Computed values

We ran DFT (r2SCAN) on a neutral Te vacancy (V_{Te}) (next to 2 Ca and 4 La) in La₃CaTe₄ [Cmmm] (32-atom cell) and found that its mean outward relaxation of the nearest neighbours around the defect is -0.057 Å and its largest host-atom relaxation distance is 0.110 Å.